[DFT-r2SCAN] TaAlMg2N4 in Pc: ε(0) = 9.1
[PBEsol with the coupling to phonons] Al9Co3Y2 in Cmcm: electronic specific heat coefficient γ = 19.17 mJ/(mol K²)
[r²SCAN+U] MnNiMgF6 in Pmn2_1: shear modulus = 41 GPa, elastic modulus (E) = 108 GPa
[Ziman's formula (on r²SCAN's electron-phonon coupling, with PBEsol's spin-orbit correction)] Zr3C2Bi in P63/mmc, spin-orbit: if heavy: d ln ρ_e-ph/dT at T = 300 K (r2SCAN, SOC-corrected where applicable) = 0.376 % per K
[HSE06+D3] Nb2CuHS4 in Pmma: theoretical E_g = 0.43 eV
[phonons alone in r²SCAN, at 300 K] Sc4CaB4ON2 in P-3m1, spin-orbit: if heavy: ρ_ph(300 K) from r2SCAN with any SOC correction = 26.02 micro-ohm cm, electronic mean free path ℓ at T = 300 K from r²SCAN, with any spin–orbit coupling correction included = 9.9 nm
[DFT-r2SCAN] Re2Nb8O7 in P4/mmm: K_0 = 263 GPa
[DFT-HSE06] titanium niobate (TiNb2O7) in P1: formation energy = -2.89 eV/atom
[DFT-r2SCAN] GaTlGeSiO6 in I4_1/a, temperature: 300: lattice contribution to the c-axis thermal conductivity at 300 K from Boltzmann transport theory at the r2SCAN level = 0.79 W/(m·K)
[DD-RSH-CAM with spin-orbit coupling] Ca7Pb6La2Ge6Si3O34 in P-6: theoretical E_g = 4.69 eV
[r²SCAN+U] Ni3Hg2TeO8 in C2/m: mass density = 7.07 g/cc, energy above the lowest-energy combination of other phases = 27 meV atom⁻¹
[derived from AMSET without the carriers' screening of phonons (r²SCAN's bands fitted to HSE06's, with spin-orbit coupling), and from the phonons' Boltzmann equation (r²SCAN)] Nb4MgO10 in P1: ZT_max (p-type, T = 600 K, κ_ph scaled from 300 K) = 0.060